Q: What does HSE06 give for BaP2O6 (C2/c, no. 15) (fixed BaAs2O6 cell)?
A: The theoretical band gap is 6.31 eV.

Q: What does WC give for AgMnS2 (P63/mmc)?
A: The theoretical band gap is 0.00 eV.

Task: estimate the DD-r2SCANH result for RbAs4N3O6 (P6/mmm, no. 191).
Answer: theoretical band gap 5.42 eV

Q: What does PBEsol give for PbSi5 (Fmm2, no. 42) (at 2 GPa)?
A: The theoretical band gap is 0.00 eV.

Q: What does r2SCAN+rVV10 give for Ge2Te3 (P-31m) (+1.5% uniaxial strain along [0001], other dimensions held)?
A: The theoretical band gap is 0.00 eV.

Q: What does r²SCAN give for thortveitite-type In2Si2O7 (+1.6% uniaxial strain parallel to [001])?
A: The theoretical band gap is 3.60 eV.

Task: estimate the B3PW91 result for Ag2HgSnS2Se2 (Amm2).
Answer: theoretical band gap 0.98 eV

Experimentally, WO3 (P21/c) has a band gap of 2.8 eV (n-type).
Q: What does r2SCANh give for beta-WO3 (Pbcn, no. 60)?
A: The theoretical band gap is 2.62 eV.

Task: estimate the HSE06+D3 result for MoH3F3 (R3m) (at 8 GPa).
Answer: theoretical band gap 4.34 eV

Q: What does HSEsol give for Ta2TiSiC4 (P3m1, no. 156) (P3m1 ordering, 20% unlike pairs)?
A: The theoretical band gap is 0.00 eV.

Task: estimate the HSE06 result for ZrMn6GaPb5 (P-6m2, no. 187) (remark: not the ground state).
Answer: theoretical band gap 0.00 eV

When unstrained Y2C (R-3m) is measured, the band gap is 0 eV (metallic, no gap).
Task: estimate the SCAN result for anti-CdCl2-type Y2C (ε_biax = -0.75% in the (10-10) plane).
Answer: theoretical band gap 0.00 eV

In the lab, Ag2ZnSiS4 (monoclinic, Pc) at ambient pressure shows a band gap of 3.28 eV (direct).
Task: estimate the PBEsol result for wurtzite-kesterite Ag2ZnSiS4 (at 6 GPa).
Answer: theoretical band gap 1.92 eV

Q: What does TPSSh give for MgZn3STe3 (Amm2, no. 38) (+1% uniaxial strain parallel to [100])?
A: The theoretical band gap is 1.30 eV.

Q: What does HSE06 give for TaAsSe (Immm, no. 71) (fixed TaAsTe cell)?
A: The theoretical band gap is 0.00 eV.

Q: What does HSE06 give for ZrTa5C4 (P3m1, no. 156)?
A: The theoretical band gap is 0.00 eV.